{"compound": "monoclinic Ti2Ta2Nb2C3", "space_group": "No. 12", "method": "GGA-PBEsol", "density of states within about 0.2 eV of the Fermi level [states/eV per atom]": 0.467}
{"compound": "tetragonal Sc5Ag4Cd", "space_group": "No. 123", "method": "GGA-PBEsol", "density of states within about 0.2 eV of the Fermi level [states/eV per atom]": 0.900}
{"compound": "orthorhombic YZnGa", "space_group": "No. 44", "system": "-2% [001] uniaxial strain", "method": "r²SCAN", "density of states within about 0.2 eV of the Fermi level [states/eV per atom]": 0.569}
{"compound": "tetragonal MnFeZrGe2", "space_group": "No. 119", "system": "biaxial ε∥ = +3%, (110) plane", "method": "r²SCAN", "density of states within about 0.2 eV of the Fermi level [states/eV per atom]": 0.472, "spin polarisation near the Fermi level [%]": 11.62, "largest spin moment on one atom [μB]": 3.155}
{"compound": "La2Cu2Au3", "space_group": "C2/m", "method": "WC", "density of states within about 0.2 eV of the Fermi level [states/eV per atom]": 0.602}
{"compound": "tetragonal UCo5Si3", "space_group": "No. 123", "system": "biaxial ε∥ = +1.5%, (001) plane", "method": "PBEsol+SOC", "density of states within about 0.2 eV of the Fermi level [states/eV per atom]": 1.503, "largest spin moment on one atom [μB]": 1.165, "largest orbital moment on one atom, in size [μB]": 2.063}
{"compound": "monoclinic ZrSeTe", "space_group": "No. 11", "system": "at 8 GPa", "method": "r2SCAN+D3(BJ)", "density of states within about 0.2 eV of the Fermi level [states/eV per atom]": 0.218}
{"compound": "rhombohedral Y3B", "space_group": "No. 166", "method": "SG4", "density of states within about 0.2 eV of the Fermi level [states/eV per atom]": 1.609, "mean Fermi velocity [10⁵ m/s]": 2.002}
{"compound": "cubic Ni2MnSb", "space_group": "No. 225", "system": "lattice parameters set to Ni2MnGa values", "method": "GGA-PBEsol", "density of states within about 0.2 eV of the Fermi level [states/eV per atom]": 0.457, "mean Fermi velocity [10⁵ m/s]": 5.307, "spin polarisation near the Fermi level [%]": -4.51, "largest spin moment on one atom [μB]": 3.127}
{"compound": "cubic BaNbS3", "space_group": "No. 221", "system": "biaxial ε∥ = +1.5%, (001) plane", "method": "HSE", "density of states within about 0.2 eV of the Fermi level [states/eV per atom]": 0.236, "energy relative to the unstrained cell [meV/atom]": 6.115, "mean in-plane stress, positive in tension [GPa]": 2.758}
{"compound": "orthorhombic InYSe2", "space_group": "No. 66", "method": "r²SCAN", "density of states within about 0.2 eV of the Fermi level [states/eV per atom]": 0.297}
{"compound": "Ni4Cu3", "space_group": "I4/mmm", "system": "-0.75% biaxial strain in the (001) plane", "method": "r²SCAN", "density of states within about 0.2 eV of the Fermi level [states/eV per atom]": 0.915, "spin polarisation near the Fermi level [%]": -63.06, "largest spin moment on one atom [μB]": 0.637, "energy relative to the unstrained cell [meV/atom]": 0.706, "mean in-plane stress, positive in tension [GPa]": -1.554}